* TlNiAlF6 [P312]: mBJ largest spin moment on one atom 1.869 μB
* Cs2KMoBrCl5 [I4mm]: PBEsol largest spin moment on one atom 2.376 μB
* NpSO5, sheet, +2.4% biaxial strain in its plane: HSE06 largest spin moment on one atom 0.787 μB
* Fe2P2O7 [P21/c]: HSE06 largest spin moment on one atom 3.618 μB